First-principles data

formula & symmetry & theory & remark & energy of mixing ΔE_mix (reference states: Ru3Ni2Cu and Fe3Ni2Cu, both in space group C2) [meV atom⁻¹] \\
\hline
Fe2RuNi2Cu & C2 & r²SCAN & doubtful & 15.93 \\